Calculated properties

We ran SevenNet-0 (machine-learned potential) on ordered Hf0.5Zr0.5Ag (P4mm, no. 99) and found that its shear modulus (VRH average) is 29.88 GPa, its Hill-averaged Young's modulus is 81.84 GPa, its second-order elastic constant C11 is 119.0 GPa, its second-order elastic constant C12 is 92.22 GPa, its second-order elastic constant C13 is 95.53 GPa and its second-order elastic constant C33 is 139.3 GPa.
When a neutral missing O atom (next to 2 Al and 2 Zr) in Al4 O10 Ti1 Zr1 (Amm2, no. 38) (48-atom host supercell) is calculated with HSE06 hybrid DFT, the average displacement of first-nearest-neighbor atoms away from the defect site is -0.014 Å and the max. displacement of host atoms is 0.080 Å.
We ran DFT (PBEsol) on a neutral missing Sb atom (next to 1 Ga and 3 In) in As3 Ga1 In4 Sb2 (Cm, no. 8) (relative to the pure elements, supercell of 30 atoms) and found that its E_f is 1.64 eV.
When a Pb-on-Si substitution (site 1 of 3) in Ba2 Mg1 Si4 Zn3 (P-4m2, no. 115) (5% Pb-doped) is calculated with r²SCAN+SOC (remark: doubtful), the D(E) averaged from about 0.4 eV below to about 0.4 eV above E_F is 0.199 states/eV per atom.
When Po1 S1 Se1 Te1 Zn4 (I-4, no. 82) is calculated with HSE06 hybrid DFT (remark: doubtful: it includes the strain energy of another functional's geometry), the ΔE_f is -0.64 eV/atom.
When a Cd-on-Nb substitution in niobium tetratelluride (C2/c, no. 15) (on 1 of 6 sublattice sites) is calculated with MS0 (remark: doubtful: it includes the strain energy of another functional's geometry), the energy of substitution is 2.41 eV.
We ran rev-vdW-DF2 on As1 Hf1 P1 Zr1(11-20) (P-3m1, no. 164) (t_film = 9.2 Å) (remark: doubtful: it includes the strain energy of another functional's geometry) and found that its surface energy σ is 1.94 J m⁻².
When As1 P1 S4 Sc8 (Amm2, no. 38) is calculated with vdW-DF2, the D(E) averaged from about 0.4 eV below to about 0.4 eV above E_F is 0.635 states/eV per atom.
When Al1 Ga1 Se4 Zn1 (Imma, no. 74) is calculated with r2SCAN meta-GGA, the CBM effective mass is 0.45 m_e.
When the neutral Se self-interstitial in Pd1 Se1 Te1 (P2_1/m, no. 11) (relative to the pure elements, supercell of 48 atoms) is calculated with DFT (PBEsol), the E_f is 1.71 eV.
We ran DFT (PBEsol) on In3GaP2Sb2 (Amm2) and found that its isotropic aggregate V_S is 2.253 km s⁻¹ and its Debye temperature from elastic wave velocities is 245.4 K.
We ran SevenNet-l3i5 (machine-learned potential) on C3 N2 Zr6 (C2/m, no. 12) and found that its K_0 is 187 GPa.
We ran DFT (PBEsol) on an Ag-on-Ir substitution in Ga4 Ir1 Pd3 Y2 (P-4m2, no. 115) (on 1 of 4 sublattice sites) and found that its D(E) averaged from about 0.4 eV below to about 0.4 eV above E_F is 0.549 states/eV per atom.
When Ba1 Bi1 Cu1 Se3 (P2_1/m, no. 11) is calculated with HSE06 hybrid DFT, the computed band gap is 1.47 eV.
When Ag1 Al2 Li1 S4 (I-42m, no. 121) is calculated with HSE06 hybrid DFT, the unit-cell parameter a is 5.256 Å and the c is 11.82 Å.
When a neutral Ti-on-Zr antisite in Zr2TiSn2Se10 (C2/m) (30-atom cell) is calculated with evGW@r²SCAN, the computed largest eigenvalue gap in the neighborhood of the Fermi level is 0.905 eV and the computed occupied-unoccupied gap is 0.905 eV.
We ran OFR2 on MoSi2-type Au2Al (I4/mmm, no. 139) and found that its D(E) averaged from about 0.4 eV below to about 0.4 eV above E_F is 0.235 states/eV per atom.
We ran DFT (PBEsol) on Sc3 Sn2 Zr3 (Fmmm, no. 69) and found that its volume per atom is 21.5 Å³/atom.
We ran r2SCAN meta-GGA on La6 Ru1 Sn2 (P-62m, no. 189) and found that its unit-cell parameter a is 8.445 Å, its c is 4.562 Å, its crystallographic density D_x is 6.906 g/cc, its average nearest-neighbor distance is 3.204 Å and its minimum nearest-neighbour distance is 2.974 Å.
When Cu1 Sn2(100) (Pnma, no. 62) (t_film = 5.3 Å) is calculated with HSEsol (remark: doubtful), the E_vac − E_F is 4.26 eV.
We ran rVV10 on Mo2 S1 Te7 V2 (P3m1, no. 156) and found that its unit-cell parameter a is 3.575 Å and its c is 27.64 Å.
We ran r2SCAN meta-GGA on Ba4GeTeBr2 (P2/m) (remark: doubtful: the gap is so narrow that the bands may be crossed or inverted) and found that its computed band gap is 0.10 eV.
When ordered Ta2W2.5Mo0.5(110) (P4/mmm, no. 123) (t_film = 6.8 Å) is calculated with HSE06 hybrid DFT, the E_vac − E_F is 4.86 eV.
When Cs2 Se4 Tl1 V1(100) (I-42m, no. 121) (t_film = 8.4 Å) is calculated with r²SCAN+D3(BJ), the EA is 3.61 eV.